First-principles data

Task: estimate the HSE06 ΔSCF result for an Al atom (bonded to 5 O at 1.79 to 1.94 Å; 2.3 Å from the defect's centre; 5.5 Å into the amorphous Al2O3 from the other interface) at an O vacancy (charge 0; 4.2 Å into the amorphous Al2O3 from the interface) in a stack of a-Al2O3-coated a-In3GaZn2O8 (remark: atoms' shifts narrowly missed their lab check; one small model of the interface; the frozen core made Al's shifts 12% off in test molecules).
Answer: ΔBE (Al 2p, same atom, with defect minus without) -0.25 eV

Q: What does HSE06 hybrid DFT give for a molybdenum-on-magnesium substitution in MgZn3Se4 [P-43m] (chemically ordered alloy)?
A: The r_min(Mo–Se), charge state q = +2 is 2.42 Å, the Mo displacement from the ideal lattice site, charge state +2 is 0.02 Å, the r_min(Mo–Se), charge state q = +1 is 2.50 Å, the Mo displacement from the ideal lattice site, charge state +1 is 0.16 Å, the r_min(Mo–Se), charge state q = -1 is 2.62 Å and the Mo displacement from the ideal lattice site, charge state -1 is 0.07 Å.

Task: estimate the optB88-vdW//rev-vdW-DF2 result for H2O* → OH* + H* on Ru(10-15) with 1.2 2,3-dimethylbutadiene molecules per nm² preadsorbed (1.69 nm² cell, dmbd: 2,3-dimethylbutadiene) (remark: the same calculation in rev-vdW-DF2 missed its lab check on clean surfaces' barriers).
Answer: activation barrier relative to the adsorbed reactant 0.53 eV and reverse activation barrier from the separately adsorbed products 1.48 eV

Q: What does PBEsol on HSE06 geometries give for Li on Ga's site next to O on N's site in wurtzite GaN [P63mc] (charge +1, spin 1, about C1 symmetry, nucleus: N with 3 Ga at 1.90 to 1.92 Å and 1 Li at 1.94 Å, 3.35 Å from the atom with the most spin)?
A: The ¹⁴N Fermi contact hyperfine constant is 2.95 MHz, the dipolar hyperfine coupling T of ¹⁴N (A∥ = A_iso + 2T) is 2.99 MHz, the ¹⁴N nuclear quadrupole coupling constant is -1.07 MHz and the Voronoi spin population of the atom is 0.141 electrons.

Task: estimate the ωB97X-D3(BJ) result for the gas-phase ligand exchange WH2Cp2 + Al(CH3)3 → WH2(CH3)Cp + Al(CH3)2Cp.
Answer: entropy of reaction at 298 K and 1 bar 37.0 J/(mol K)

Task: estimate the PBEsol ΔSCF on r2SCAN+rVV10 geometries result for a Cl atom (in Cl5W; bonded to W; Cl-W 2.31 Å) of reacted WCl6 (split into Cl5W (on O and Zr) and Cl (on Zr)) on pristine monoclinic ZrO2(-111) (adsorbate coverage of 0.75 per nm²) (remark: not checked against measurements; other products may be lower; less sure, as electrons probably drifted into a level that the hole pulls down).
Answer: Cl 2p3/2 core-level shift (CLS) from the line of Cl bound to W in gas-phase WCl6 -1.47 eV

Task: estimate the r2SCAN+rVV10 on rev-vdW-DF2 geometries result for an ordered monolayer of the alcohol C8H18O (R-OH → RO* + ½ H2, R = octyl) on bare Ni(111) (4.81 molecules per nm², 1 per cell) (remark: this kind of calculation missed its lab check; such changes were mostly too negative).
Answer: work function shift ΔΦ on coating -1.86 eV

Task: estimate the BEEF-vdW on rescaled rev-vdW-DF2 geometries result for a single Rh dopant replacing a host atom 2.2 Å under the Nb(110) surface (remark: the same calculation in rev-vdW-DF2 missed its lab check on pure metals).
Answer: Rh-for-Nb substitution energy vs. solid rhodium and niobium -0.82 eV and E_seg (vs. equivalent site 4.6 Å deep, negative when this site is preferred) 0.48 eV

Task: estimate the LAK + defect scattering theory result for interstitial O next to a vacancy of Al in Al3Ti [I4/mmm] (vacancy on the 2b Al site, in a hole beside the vacant site, D022 structure) (remark: not checked against measurements).
Answer: orientationally averaged specific residual resistivity (dilute limit) 20.3 μΩ cm per at.%

Task: estimate the rev-vdW-DF2//r2SCAN+rVV10 result for a rearranged form of hydroxylated tetragonal SrTiO3(001), SrO-ended, with OH that bridge two Sr and lattice OH, after adsorbing 6.6 HCl per nm² (1.21 nm² cell) (remark: a rebuilt layer, which a real surface needn't reach).
Answer: surface-modification-induced change in vacuum level relative to the electrostatic potential at the slab center 2.03 eV

Task: estimate the DFT (PBEsol) result for the band of the antisymmetric N-H stretch of NH2 bonded to Si (the higher in wavenumber of 2 such; one mode per cell) at the reacting site before the step N-H* + Hf(NMe2)4 → N-Hf(NMe2)3* + HNMe2 on amorphous Si3N4 with 4.3 NH2 and 4.3 NH per nm² (1.2 nm² cell) (remark: not checked against measurements; one small patch, and a learned potential made the glass).
Answer: infrared intensity I_⊥ (per cell, field perpendicular to the surface plane) 3.3 km/mol

Task: estimate the DD-r2SCAN result for a calcium-on-tin substitution in tetragonal rutile tin(IV) oxide (N↑ − N↓ equivalent to 2 μB at q = 0 and 1 μB at q = -1) (remark: such values missed their lab check).
Answer: reorganisation energy λ for q = 0, starting at the q = -1 equilibrium geometry 1.22 eV, Huang–Rhys factor S for relaxation in charge state 0 from the geometry of charge state -1 37, effective phonon energy ħΩ in charge state 0, along the 0/-1 configuration coordinate 28 meV, reorganisation energy λ for q = -1, starting at the q = 0 equilibrium geometry 1.37 eV, Huang–Rhys factor S for relaxation in charge state -1 from the geometry of charge state 0 38 and effective phonon energy ħΩ in charge state -1, along the 0/-1 configuration coordinate 32 meV